First-principles data

Crystal, System, Functional, Remark, Smallest-magnitude eigenvalue of the ¹²⁵Te hyperfine tensor A [MHz], Second-largest-magnitude principal hyperfine constant of ¹²⁵Te [MHz], Largest-magnitude principal value of the ¹²⁵Te hyperfine tensor [MHz]
diamond cubic Si, "Ge–Te complex (Ge_Si–Te_Si), charge +1, spin 1/2, about C3v symmetry, nucleus: Te with 3 Si at 2.63 to 2.64 Å and 1 Ge at 2.73 Å, part of the defect, 2.73 Å from the atom with the most spin", HSE06 hybrid DFT, probably depends on the cell's size; sensitive to the k-mesh; the isotropic part lacks core polarization; in a test radical the isotropic part was over 25% off the all-electron value, -3520, -3529, -3529